DFT results

Calculations on a 2D slab of S2 Sn1 with hybrid DFT (HSE06) yield an electron affinity (EA) of 4.95 eV.

With HSE12s, we obtain for a sheet of SnMoS4 (+3.2% biaxial strain in its plane) an electron affinity (EA) of 6.13 eV.

With hybrid DFT (HSE06), we obtain for a 2D slab of ordered SnSe₀.₇₅Te₀.₂₅ (isotropic in-plane strain of +0.75%) an electron affinity (EA) of 3.19 eV.

With MS2, we obtain for a 2D slab of ordered GaTe₀.₂₅Se₀.₂₅S₀.₅ (remark: doubtful) an electron affinity (EA) of 3.84 eV.

Calculations on a sheet of InCl3 with DFT (LDA) yield an electron affinity (EA) of 4.39 eV.

With LAK, we obtain for a 2D slab of ordered SnSe₀.₅Te₀.₅ (isotropic in-plane strain of +2%) (remark: doubtful: it relaxed to a cell whose proportions differ from the given one's by over 8%) an electron affinity (EA) of 3.17 eV.

With DFT-PBEsol, we obtain for a 2D slab of ordered W₀.₅Mo₀.₅O₃ (isotropic in-plane strain of +2%) (remark: doubtful: the cell isn't fully relaxed) an electron affinity (EA) of 7.46 eV.

Calculations on a sheet of GaB3N2P2 (+1% uniaxial strain in its plane, at right angles to a shortest lattice vector) with LAK (remark: doubtful) yield an electron affinity (EA) of 3.33 eV.

Calculations on a 2D slab of Hf1 S1 Se1 with LDA+SOC yield an electron affinity (EA) of 5.24 eV.

Calculations on a 2D slab of ordered Hf₀.₇₅Ti₀.₂₅S₂ (isotropic in-plane strain of +1.5%) with DFT (r2SCAN) yield an electron affinity (EA) of 5.65 eV.

With DFT (r2SCAN), we obtain for a 2D slab of Se4 Sn1 Zr1 (isotropic in-plane strain of +1%) an electron affinity (EA) of 6.24 eV.

Calculations on a sheet of As4S3Te3 (-3% biaxial strain in its plane) with DFT-PBEsol (remark: doubtful) yield an electron affinity (EA) of 4.99 eV.